Computed values

At the DFT-r2SCAN level, W2Al3Ge (P1) shows a germanium 4p occupation number per atom of 2.8 and an occupied Ge 4p band centre relative to EF of -4.20 eV.

According to r2SCAN+rVV10, Fr2CoMnS4 (Fddd) has a cobalt 3d occupation number per atom of 7.3, a VBM-referenced center of mass of the occupied Co 3d partial DOS of -3.86 eV, a manganese 3d occupation number per atom of 5.4, a VBM-referenced center of mass of the occupied Mn 3d partial DOS of -3.11 eV, a sulfur 3p occupation number per atom of 4.9 and a VBM-referenced center of mass of the occupied S 3p partial DOS of -3.00 eV.

At the DFT-r2SCAN level, Zr3Ni2PtZn3 (P-62m) shows a zinc 3d occupation number per atom of 9.9 and an occupied Zn 3d band centre relative to EF of -7.27 eV.

According to r2SCAN+rVV10, RbMnP2S7 (C2) has a rubidium 4p occupation number per atom of 6.0, an occupied Rb 4p band centre relative to EF of -10.88 eV, a manganese 3d occupation number per atom of 5.3, an occupied Mn 3d band centre relative to EF of -3.43 eV, a phosphorus 3p occupation number per atom of 2.8 and a sulfur 3p occupation number per atom of 4.6.

At the r2SCAN+U level, RbBaMnO4 (Pnma) shows an oxygen 2p occupation number per atom of 5.0 and a VBM-referenced center of mass of the occupied O 2p partial DOS of -2.91 eV.

At the DFT-r2SCAN level, LiTl2GaF6 (Fm-3m) shows a thallium 6s occupation number per atom of 1.8, a VBM-referenced center of mass of the occupied Tl 6s partial DOS of -1.67 eV, a thallium 6p occupation number per atom of 0.4, a VBM-referenced center of mass of the occupied Tl 6p partial DOS of -3.50 eV, a gallium 4s occupation number per atom of 0.4 and a VBM-referenced center of mass of the occupied Ga 4s partial DOS of -6.46 eV.

According to DFT-r2SCAN, Au8In2Sb (C2/m) has an antimony 5s occupation number per atom of 1.8, an occupied Sb 5s band centre relative to EF of -9.46 eV, an antimony 5p occupation number per atom of 3.5 and an occupied Sb 5p band centre relative to EF of -3.71 eV.

According to r2SCAN+rVV10, Cs2Zr7CI18 (R-3) has an iodine 5p occupation number per atom of 5.3 and a VBM-referenced center of mass of the occupied I 5p partial DOS of -3.77 eV.

According to DFT-r2SCAN, HfTaIr (Pmmn) has a hafnium 5d occupation number per atom of 3.0, an occupied Hf 5d band centre relative to EF of -2.58 eV, a tantalum 5d occupation number per atom of 4.0, an occupied Ta 5d band centre relative to EF of -2.38 eV, an iridium 5d occupation number per atom of 7.9 and an occupied Ir 5d band centre relative to EF of -3.45 eV.

At the r2SCAN+rVV10 level, La2SiCl2 (P-3m1) shows a chlorine 3p occupation number per atom of 5.4 and a VBM-referenced center of mass of the occupied Cl 3p partial DOS of -4.82 eV.

At the DFT-r2SCAN level, CaCd2P2 (P-3m1) shows a cadmium 4d occupation number per atom of 10, a VBM-referenced center of mass of the occupied Cd 4d partial DOS of -8.88 eV, a phosphorus 3p occupation number per atom of 4.8 and a VBM-referenced center of mass of the occupied P 3p partial DOS of -2.40 eV.

According to DFT-r2SCAN, Ba2ScSnO6 (Fm-3m) has a tin 5p occupation number per atom of 0.9, an occupied Sn 5p band centre relative to EF of -3.36 eV, an oxygen 2p occupation number per atom of 5.1 and an occupied O 2p band centre relative to EF of -1.54 eV.

According to r2SCAN+rVV10, CsBiIn2I6 (R3) has a cesium 5p occupation number per atom of 6.0, a VBM-referenced center of mass of the occupied Cs 5p partial DOS of -8.91 eV, a bismuth 6s occupation number per atom of 2.0, a VBM-referenced center of mass of the occupied Bi 6s partial DOS of -11.36 eV, a bismuth 6p occupation number per atom of 2.3 and an indium 5s occupation number per atom of 1.9.

According to r2SCAN+rVV10, LiBiSn2Se4 (P2/m) has a selenium 4p occupation number per atom of 4.6 and an occupied Se 4p band centre relative to EF of -3.09 eV.

At the r2SCAN+U+rVV10 level, NH4CrF4 (P42/mbc) shows a fluorine 2p occupation number per atom of 5.6 and a VBM-referenced center of mass of the occupied F 2p partial DOS of -3.55 eV.

At the DFT-r2SCAN level, Mn2FeGe3 (Cmmm) shows a germanium 4p occupation number per atom of 2.9 and an occupied Ge 4p band centre relative to EF of -3.86 eV.

According to r2SCAN+rVV10, C38H36 (P-1) has a carbon 2p occupation number per atom of 3.1, a VBM-referenced center of mass of the occupied C 2p partial DOS of -5.80 eV, a hydrogen 1s occupation number per atom of 0.7 and a VBM-referenced center of mass of the occupied H 1s partial DOS of -6.01 eV.

At the DFT-r2SCAN level, Ta8N (P42/mnm) shows a tantalum 5d occupation number per atom of 3.9, an occupied Ta 5d band centre relative to EF of -1.88 eV, a nitrogen 2p occupation number per atom of 4.1 and an occupied N 2p band centre relative to EF of -6.14 eV.

According to DFT-r2SCAN, Ba5Al5P (P-6m2) has a barium 5p occupation number per atom of 5.9, an occupied Ba 5p band centre relative to EF of -14.40 eV, an aluminum 3p occupation number per atom of 2.7, a phosphorus 3p occupation number per atom of 4.8 and an occupied P 3p band centre relative to EF of -2.03 eV.

According to DFT-r2SCAN, Ca2NiN2 (C2/m) has a nickel 3d occupation number per atom of 8.5, an occupied Ni 3d band centre relative to EF of -2.68 eV, a nitrogen 2p occupation number per atom of 4.6 and an occupied N 2p band centre relative to EF of -3.20 eV.

According to r2SCAN+rVV10, C12H12CuN12 (C2/c) has a copper 3d occupation number per atom of 9.4, a VBM-referenced center of mass of the occupied Cu 3d partial DOS of -2.12 eV, a carbon 2p occupation number per atom of 2.7, a VBM-referenced center of mass of the occupied C 2p partial DOS of -5.61 eV, a nitrogen 2p occupation number per atom of 3.3 and a VBM-referenced center of mass of the occupied N 2p partial DOS of -4.97 eV.

According to DFT-r2SCAN, LaAuAsF (P4/nmm) has a lanthanum 5d occupation number per atom of 1.6, an occupied La 5d band centre relative to EF of -4.24 eV, a lanthanum 4f occupation number per atom of 0.2, an occupied La 4f band centre relative to EF of -3.00 eV, a gold 5d occupation number per atom of 9.7 and an occupied Au 5d band centre relative to EF of -4.86 eV.

According to DFT-r2SCAN, V4AuGa (Cmmm) has a vanadium 3d occupation number per atom of 3.9, an occupied V 3d band centre relative to EF of -1.49 eV, a gold 5d occupation number per atom of 9.5, an occupied Au 5d band centre relative to EF of -5.60 eV, a gallium 4s occupation number per atom of 1.3 and an occupied Ga 4s band centre relative to EF of -6.89 eV.

At the DFT-r2SCAN level, PtAu5 (Cmmm) shows a platinum 5d occupation number per atom of 9.2, an occupied Pt 5d band centre relative to EF of -2.47 eV, a gold 5d occupation number per atom of 9.7 and an occupied Au 5d band centre relative to EF of -4.23 eV.